- orthorhombic BiClF2 in Cmcm: r2SCAN+rVV10 magnetization M 0.00 μB per atom
- orthorhombic Co3Ga2Mn3 in Pmmm: DFT-r2SCAN (remark: the magnetic order is undecided) magnetization M 1.92 μB per atom
- cubic In3O6V in Ia-3: r2SCAN+U magnetization M 0.00 μB per atom
- Ge2SiAs3 in C2/m: r2SCAN+D4 magnetization M 0.00 μB per atom